Calculated properties

According to ωB97X-D3(BJ), the transition state of the gas-phase oxidative addition Ru(dmbd)(CO)2 + H2S → RuH(dmbd)(SH)(CO)2 (singlet path; dmbd: 2,3-dimethylbutadiene) has a distance between the S and H atoms of the bond being broken of 1.80 Å, a S-H Mayer bond order (breaking bond) of 0.31, a distance between the Ru and S atoms of the bond being made of 2.45 Å, a MBO(Ru···S) for the bond being formed of 0.75, a distance between the Ru and H atoms of the bond being made of 1.62 Å and a MBO(Ru···H) for the bond being formed of 0.57.